trigonal MoCrCN (space group P3m1)
functional: PET-OMat-S (machine-learned potential)
C44: 239.7 GPa
Poisson's ratio from the Hill-averaged bulk and shear moduli: 0.234
polycrystalline P-wave velocity: 8.550 km s⁻¹
polycrystalline shear wave velocity: 5.042 km s⁻¹
Debye temperature derived from elastic moduli: 788.7 K

rhombohedral CoFeSi4 (space group R-3m)
functional: SevenNet-l3i5 (machine-learned potential)
C44: 26.49 GPa
Poisson's ratio from the Hill-averaged bulk and shear moduli: 0.450
polycrystalline P-wave velocity: 6.386 km s⁻¹
polycrystalline shear wave velocity: 1.929 km s⁻¹
Debye temperature derived from elastic moduli: 279.1 K

α-tungstia (space group P4/nmm)
functional: SevenNet-0 (machine-learned potential)
C44: 56.75 GPa
Poisson's ratio from the Hill-averaged bulk and shear moduli: 0.292
polycrystalline P-wave velocity: 6.867 km s⁻¹
polycrystalline shear wave velocity: 3.719 km s⁻¹
Debye temperature derived from elastic moduli: 507.3 K
experiment: WO3 (phase not stated): Debye temperature = 380 K (1 to 55 K, calorimetric, heat capacity)

tetragonal Mo2Ti2CN (space group I-4m2)
functional: PET-OMAD-S (machine-learned potential)
C44: 88.62 GPa

hexagonal ZnCsBr3 (space group P63/mmc)
functional: PET-OMat-S (machine-learned potential)
C44: 1.22 GPa
Poisson's ratio from the Hill-averaged bulk and shear moduli: 0.347
polycrystalline P-wave velocity: 1.985 km s⁻¹
polycrystalline shear wave velocity: 0.962 km s⁻¹
Debye temperature derived from elastic moduli: 99.03 K

trigonal HgCd2SeTe2 (space group P3m1)
functional: Stillinger-Weber (force field)
C44: 17.84 GPa
Poisson's ratio from the Hill-averaged bulk and shear moduli: 0.310
polycrystalline P-wave velocity: 3.294 km s⁻¹
polycrystalline shear wave velocity: 1.727 km s⁻¹
Debye temperature derived from elastic moduli: 181.3 K

trigonal Hg3Cd3S2Se4 (space group P3m1)
functional: PET-OMat-S (machine-learned potential)
C44: 13.28 GPa
Poisson's ratio from the Hill-averaged bulk and shear moduli: 0.350

rhombohedral Ni2PtCo3Fe2 (space group R3m)
functional: EAM (force field)
C44: 47.45 GPa
highest zone-center phonon frequency of the computed cell: 301.4 cm⁻¹

trigonal Ni5Pt3Si4 (space group P3m1)
functional: SevenNet-0 (machine-learned potential)
C44: 34.18 GPa
Poisson's ratio from the Hill-averaged bulk and shear moduli: 0.432

SnSi4C5 (space group R3m)
functional: MACE-MPA-0 (machine-learned potential)
C44: 100.6 GPa

hexagonal NbTaC2 (space group P-6m2)
functional: SevenNet-l3i5 (machine-learned potential)
C44: 110.4 GPa

hexagonal ZnMgSe2 (space group P63mc)
functional: MACE-MPA-0 (machine-learned potential)
C44: 17.30 GPa
Poisson's ratio from the Hill-averaged bulk and shear moduli: 0.321
polycrystalline P-wave velocity: 4.389 km s⁻¹
polycrystalline shear wave velocity: 2.253 km s⁻¹
Debye temperature derived from elastic moduli: 255.3 K